DFT results

scalar-relativistic MP2 gives the isolated neutral F–Ge diatomic system (lowest-energy state found, with respect to the isolated atoms) (remark: not checked against measurements) a potential energy of interaction with the atoms 0.15 Å apart of 9672.1 eV, a potential energy of interaction with the atoms 0.2 Å apart of 5529.1 eV, a potential energy of interaction with the atoms 0.25 Å apart of 3525.5 eV, a potential energy of interaction with the atoms 0.3 Å apart of 2349.8 eV, a potential energy of interaction with the atoms 0.35 Å apart of 1584.6 eV and a potential energy of interaction with the atoms 0.4 Å apart of 1098.8 eV. scalar-relativistic Hartree-Fock predicts that the isolated neutral Se–Tl diatomic system (lowest-energy state found, with respect to the isolated atoms) (remark: not checked against measurements) has a potential energy of interaction with the atoms 0.35 Å apart of 9459.9 eV, a potential energy of interaction with the atoms 0.4 Å apart of 6535.8 eV, a potential energy of interaction with the atoms 0.45 Å apart of 4619.0 eV, a potential energy of interaction with the atoms 0.5 Å apart of 3289.6 eV, a potential energy of interaction with the atoms 0.6 Å apart of 1755.2 eV and a potential energy of interaction with the atoms 0.7 Å apart of 1016.7 eV.